Q: What does harmonic transition-state theory on rev-vdW-DF2 give for N loss from TaNI* to give TaI* and N* on N-terminated ε-TaN(10-11) (remark: this method missed its lab check on barriers; the saddle has no imaginary mode on a rigid slab)?
A: The log10 of the forward rate constant in s⁻¹ (200 °C) is -1.6, the log10 of the forward rate constant in s⁻¹ (300 °C) is 0.9, the log10 of the forward rate constant in s⁻¹ (400 °C) is 2.7 and the log10 of the backward rate constant in s⁻¹ (300 °C, per site at unit coverages) is 9.0.

Task: estimate the r2SCAN+rVV10 result for a freestanding HfO2 membrane with (111) faces and 5 cation layers, derived from the monoclinic P21/c polymorph (1 H2O adsorbed on each surface per 49 Å² cell) (remark: not checked against measurements).
Answer: energy relative to the bulk monoclinic (P21/c) phase and free H2O at 0 K 335.1 meV per cation

Q: What does B2GP-PLYP-D3(BJ)//ωB97X-D3(BJ) give for the gas-phase dissociative electron attachment e⁻ + GaMe2Cl → GaMeCl + CH3⁻ (remark: not checked against measurements)?
A: The thermochemical threshold energy at 0 K is 3.20 eV.

Task: estimate the ωB97M-V//PBE0-D3(BJ) result for the gas-phase reaction [Ga(NMe2)]2 → 2 Ga(NMe2) (remark: not checked against measurements).
Answer: dissociation enthalpy at 298 K 82.7 kJ/mol, Gibbs energy of reaction at 298 K and 1 bar 33 kJ/mol, Gibbs energy of reaction at 500 K and 1 bar -3 kJ/mol and Gibbs energy of reaction at 700 K and 1 bar -38 kJ/mol

Task: estimate the DFT-PBEsol result for rutile TiO2 ((110) film strained 50% of the way to the lattice of RhO2, space group Cmm2, the ideal rutile cell's axes a ≤ b) (remark: not checked against measurements; functionals disagree on how polar it is; the cell is polar, so this may be a frozen ferroelectric's response; undoped rutile TiO2 comes out much too soft).
Answer: ionic polarization from formal charges 19.8 μC/cm²

Task: estimate the ωB97X-D3(BJ) result for the product complex of the gas-phase abstraction RhCl3 + SiCl3 → RhCl2 + SiCl4 (doublet) (remark: a ground state's spin is unsure).
Answer: entropy at 298 K and 1 bar relative to the separated reactants -176.9 J/(mol K)

Q: What does DFT-r2SCAN give for the point defect Si_Zr in rhombohedral ordered PbZr0.5Ti0.5O3 (R3m, rhombohedral)?
A: The distance from the Si atom to its nearest neighbour, O (charge +2) is 1.63 Å, the displacement of the Si atom from the lattice site (charge +2) is 0.68 Å, the distance from the Si atom to its nearest neighbour, O (charge 0) is 1.64 Å and the displacement of the Si atom from the lattice site (charge 0) is 0.55 Å.

Task: estimate the binary-encounter-Bethe (BEB) theory on Hartree-Fock orbitals with an ωB97M-V threshold result for gaseous SiMe3(Me-amd) (name: (N,N'-dimethylacetamidinato)trimethylsilane) (remark: not checked against measurements).
Answer: total electron-impact ionization cross section at 8 eV 0.0364 Å², total electron-impact ionization cross section at 10 eV 0.434 Å², total electron-impact ionization cross section at 12 eV 1.11 Å², total electron-impact ionization cross section at 15 eV 3.01 Å², total electron-impact ionization cross section at 20 eV 8.69 Å² and total electron-impact ionization cross section at 30 eV 17.2 Å²

Q: What does PW6B95-D3(BJ)//ωB97X-D3(BJ) give for a gas-phase ligand-exchange intermediate (reactants NbF5 + AlH(CH3)2, products NbHF4 + Al(CH3)2F) (spin singlet, original and newly formed bonds coexisting) (remark: not checked against measurements)?
A: The enthalpy at 298 K relative to the separated reactants is -136.7 kJ/mol.

Task: estimate the r2SCAN+rVV10//rev-vdW-DF2 result for the reaction Ru(chd)(CO)* → Ru(CO)* + chd* on Ru(10-11) (chd: 1,3-cyclohexadiene) (remark: this method puts whole depositions too far uphill).
Answer: reaction energy (each species adsorbed separately) 0.02 eV

Q: What does detailed balance with unit sticking on r2SCAN+rVV10//rev-vdW-DF2 give for CH3C(CH2)CH3 adsorbed on W(110) (remark: the same calculation in rev-vdW-DF2 missed its lab check on binding energies)?
A: The log10 of the desorption rate constant in s⁻¹ (200 °C) is -3.9, the log10 of the desorption rate constant in s⁻¹ (300 °C) is -0.1 and the log10 of the desorption rate constant in s⁻¹ (400 °C) is 2.5.

Task: estimate the DFT-r2SCAN result for an O atom (bonded to 3 Ga; 2.64 Å from the defect) at interstitial H (charge -1; as H on metal; nearest metals Ga at 1.5 Å, Ga at 3.0 Å, Ga at 3.1 Å, Ga at 3.1 Å and Ga at 3.2 Å) in Ga2O3 (amorphous) (remark: not checked against measurements; a learned potential made the glass; usually not the lowest form at this charge; without the cell's charged background, about 0.2 eV higher per unit of positive charge; with the core hole its sign may differ).
Answer: initial-state O 1s binding-energy shift (relative to its element's mean in the defect-free film) 0.29 eV and initial-state O 1s binding-energy shift (relative to the same atom without the defect) -0.13 eV